* U2PbS5 [P21/c, No. 14]: r2SCAN bulk over shear modulus 1.76, longitudinal sound speed 3.50 km/s, transverse sound speed 1.99 km/s, mean sound speed 2.21 km/s, Debye temperature 230 K, minimum lattice thermal conductivity 0.51 W/(m K)
* Sn3Mg5 [Cmmm, No. 65]: r2SCAN interband ε2 (3 eV) 16, interband ε2 (5 eV) 2.8
* cubic BiRb3: r²SCAN+rVV10 nearest neighbours (Rb–Bi) 3.85 Å, nearest neighbours (Rb–Rb) 3.85 Å
* IrMnBaO6 [P312, No. 149]: HSE06 calculated least direct gap 1.92 eV
* V2YBa2F11 [P32, No. 145]: HSE06 calculated band gap 3.68 eV
* GaFeTa [Imma, No. 74]: r2SCAN magnetisation 0.63 T, spin polarisation at Fermi level 8 %
* ZrFr2I6 [Fm-3m, No. 225]: r²SCAN+rVV10 distance to the next valence band 0.00 eV
* Sc2Ir2O7 [Fd-3m]: r2SCAN magnetisation 0.19 T, spin polarisation at Fermi level -98 %